Simulation summary

Q: What does HSE06 give for a vacant Si site near the boundary between Si4O5N2 and a Si(001) substrate (5.0 Å into the Si from interface 2, at a site bonded to 4 Si) (remark: one site in one model; the defect moves or rebonds away from this site; a nearby site is lower; a lower state of another sort isn't counted; this method missed its lab check)?
A: The transition level above valence band of Si (0/-1) is 0.57 eV, the transition level below conduction band of Si (0/-1) is 0.56 eV, the transition level above valence band of amorphous Si4O5N2 (0/-1) is 2.76 eV and the transition level below conduction band of amorphous Si4O5N2 (0/-1) is 3.24 eV.

Task: estimate the rev-vdW-DF2 on r²SCAN+rVV10 geometries result for one In atom on free-standing nanoporous graphene with a F-terminated one-ring pore (6 C atoms removed, 6 rim atoms each bonded to one F) (remark: the same calculation in r2SCAN+rVV10 missed its lab check; may not be converged).
Answer: energy relative to the free atom (at the transition state for passing through) -0.40 eV and energy relative to an adatom on the pristine sheet (at the transition state for passing through) 0.55 eV

Task: estimate the r²SCAN+rVV10 result for epitaxial Pd strained to the in-plane lattice of Ti(0001) (2-ML overlayer) (remark: the slab's magnetism may be an artefact).
Answer: work function 5.44 eV, shortest distance from the first layer to substrate Ti 2.61 Å, magnitude of the top layer's Hirshfeld spin moment per atom 0.00 μB and top layer's d-band centre relative to the Fermi level -1.43 eV

Q: What does ωB97X-D3(BJ) give for the gas-phase reaction Si(OCH3)3(CH2CH2CH3) + Si(OH)(NH2)3 → Si(NH2)3(OSi(OCH3)2(CH2CH2CH3)) + CH3OH (second reactant: a molecular model of a silanol on nitride; surface modeled: silicon nitride)?
A: The activation entropy at 298 K and 1 bar (from separated reactants, singlet path) is -227.1 J/(mol K) and the zero-point contribution to the activation enthalpy (from separated reactants, singlet path) is 0.2 kJ/mol.